First-principles data

With HSE06, we obtain for C at a substitutional site complexed with S at a substitutional site in diamond-cubic Ge (space group Fd-3m, #227) (net spin 1 μB at charge +1 and 0 μB at charge 0) (remark: such values missed their lab check) an E(q = +1, R_eq of q = 0) − E(q = +1, R_eq of q = +1) of 0.10 eV, a S_HR in charge state +1, from the geometry of charge state 0 of 5.0, an energy of the effective phonon mode at charge +1, 1D configuration coordinate for the +1/0 transition of 21 meV, an E(q = 0, R_eq of q = +1) − E(q = 0, R_eq of q = 0) of 0.11 eV, a S_HR in charge state 0, from the geometry of charge state +1 of 4.9 and an energy of the effective phonon mode at charge 0, 1D configuration coordinate for the +1/0 transition of 22 meV.

Calculations on a missing Ca atom in fluorite CaF2 (net spin 0 μB at charge 0 and 1 μB at charge -1) with HISS (remark: a lower electronic state was found; such values missed their lab check) yield an E(q = 0, R_eq of q = -1) − E(q = 0, R_eq of q = 0) of 3.63 eV and an E(q = -1, R_eq of q = 0) − E(q = -1, R_eq of q = -1) of 6.02 eV.

Calculations on C on the Si site in beta-Si3N4 (net spin 1 μB at charge +1 and 0 μB at charge 0) with HISS (remark: such values missed their lab check) yield an E(q = 0, R_eq of q = +1) − E(q = 0, R_eq of q = 0) of 1.74 eV.

With HSE06, we obtain for Fe on Ga's site next to interstitial H in β-Ga2O3 (space group C2/m) (on the Ga site with 6 O neighbours at a mean 2.00 Å, net spin 5 μB at charge +1 and 4 μB at charge 0, in a metastable form at charge +1) (remark: such values missed their lab check) an E(q = +1, R_eq of q = 0) − E(q = +1, R_eq of q = +1) of 1.00 eV, a S_HR in charge state +1, from the geometry of charge state 0 of 20, an energy of the effective phonon mode at charge +1, 1D configuration coordinate for the +1/0 transition of 44 meV, an E(q = 0, R_eq of q = +1) − E(q = 0, R_eq of q = 0) of 0.98 eV, a S_HR in charge state 0, from the geometry of charge state +1 of 20 and an energy of the effective phonon mode at charge 0, 1D configuration coordinate for the +1/0 transition of 41 meV.